Calculated properties

Cu (111), bare, reaction [CH2S]H* + RuO4 → [CH2S]ORuO2(OH)* at a full inhibitor layer of methanethiol (bound by MeSH → CH3S* + ½ H2; 6.1 per nm²), 1.48 nm² periodic slab model by r2SCAN+rVV10 => transition-state Bader charge of the reacting C atom -0.28 e, transition-state Bader charge of the reacting H atom 0.53 e
Ge(111), with one H on each top Ge atom, recoil ejection of GeH from the surface, kick along the outward normal to the group GeH as a whole, which has 3 Ge-Ge bonds to the surface and whose Ge lies 1.55 Å below the highest atom, 1.25 nm² cell at 0 K, one trajectory after a recoil of 7.214 eV by r2SCAN molecular dynamics => attractive force drawing GeH back to the surface after 167.96 fs 0.26 eV/Å
clean platinum (111) versus OH-terminated amorphous SiO2 (4.1 OH/nm²), initial uptake of HfCl4 after the inhibitor 3-hexyne (100 Pa; a layer with a one-molecule gap in each cell wherever it stays), at 10 Pa precursor by transition-state theory on r2SCAN+rVV10 (no better than guessing on published processes) (remark: this method missed its lab check on sticking probabilities; first steps on ideal surfaces, not a film's selectivity; one patch of a glass that a learned potential made; the limits are for a further step that takes 1 s or no time; the slab has a lower form; this approach missed its lab check on selectivity; uptake on Pt(111) may be too low) => lower limit of log10 of the uptake-rate ratio Pt(111)/SiO2 at 250 °C -6.2, lower limit of log10 of the uptake-rate ratio Pt(111)/SiO2 at 350 °C -7.8, upper limit of the common logarithm of the uptake rate on Pt(111) divided by that on SiO2, 250 °C 0.0, upper limit of the common logarithm of the uptake rate on Pt(111) divided by that on SiO2, 350 °C 0.0
Si3N4/Al0.25Ga0.75N structure with polar interfaces, Al atom (bonded to 1 H at 1.60 Å and 3 N at 1.91 to 1.92 Å; 0.7 Å into the Al0.25Ga0.75N from the interface at the metal face (0001) of Al0.25Ga0.75N) in a stack by HSE06 (remark: one small model of the interface) => IAO partial charge on Al in the ground state 0.92 e